Al<sub>3</sub>GaN<sub>3</sub>As (Cm, No. 8); LDA; DOS within ~0.2 eV of E<sub>F</sub> 0.093 states/eV per atom